* PtAl [P2₁3, cubic], freestanding 0.73-nm-thick (100)-oriented thin film, 6 atomic layers, both faces Al/Pt-terminated and cut 0.92 Å above the next Al/Pt layer, with 4.2 Cl atoms/nm² adsorbed in an ordered layer on the top face, 300 K, current along the less conductive in-plane <100> axis: PBEsol + non-self-consistent spin-orbit coupling on rescaled r²SCAN geometries (remark: not checked against measurements) ballistic conductance per width (Fermi level shifted by -0.2 eV) 3.56 G₀/nm, ballistic conductance per width (Fermi level shifted by -0.1 eV) 3.11 G₀/nm, ballistic conductance per width (Fermi level shifted by +0.1 eV) 3.45 G₀/nm, ballistic conductance per width (Fermi level shifted by +0.2 eV) 3.61 G₀/nm